1. KBeAs (#187): r2SCAN enthalpy of formation -0.53 eV atom⁻¹